DFT results

## Ba2Ga in I4/mcm
hybrid DFT (HSE06) results
lowest ω_opt(Γ) (< 0 if imaginary): -96.34 cm-1

## strontium acetylide in P4_2/mnm
rev-vdW-DF2 results
lowest ω_opt(Γ) (< 0 if imaginary): -81.20 cm-1

## Na2SrSnBr6 in R3, constrained to the Na2CaSnBr6 lattice
DFT (r2SCAN) results
lowest ω_opt(Γ) (< 0 if imaginary): 44.09 cm-1
average ε_∞: 3.436
directionally averaged long-wavelength refractive index: 1.854
n_e − n_o: -0.009

## trigonal BaSi2 in P-3m1, +1.5% biaxial strain in the (10-10) plane
HSEsol results
lowest ω_opt(Γ) (< 0 if imaginary): 138.9 cm-1